Computed values

crystal & symmetry & theory & result \\
\hline
rhombohedral Ca3RhO6 & R-3, rhombohedral & r²SCAN & avg. Bader vol. (Ca) 12.0 Å^3; avg. Bader vol. (Rh) 9.7 Å^3; avg. Bader vol. (O) 15.2 Å^3 \\
orthorhombic LaCu6In6 & Immm, orthorhombic & r²SCAN & avg. Bader vol. (La) 21.9 Å^3; avg. Bader vol. (Cu) 14.9 Å^3; avg. Bader vol. (In) 20.4 Å^3 \\
orthorhombic Ac2SnS5 & Pbam, orthorhombic & r²SCAN & avg. Bader vol. (Ac) 23.2 Å^3; avg. Bader vol. (Sn) 15.9 Å^3; avg. Bader vol. (S) 26.8 Å^3 \\
orthorhombic La2CuAu3 & Pmm2, orthorhombic & r²SCAN & avg. Bader vol. (La) 21.9 Å^3; avg. Bader vol. (Cu) 18.2 Å^3; avg. Bader vol. (Au) 26.4 Å^3 \\